{"formula": "bixbyite In2O3", "sg": "Ia-3", "case": "N on O's site, charge +2, spin 1/2, about C1 symmetry, nucleus: In with 5 O at 2.09 to 2.21 Å and 1 N at 2.32 Å, 2.32 Å from the atom with the most spin", "xc": "r2SCAN on HSE06 geometries", "remark": "the isotropic part lacks core polarization", "A_iso(¹¹⁵In) [MHz]": -217, "b(¹¹⁵In) (A∥ = a + 2b) [MHz]": 11.8}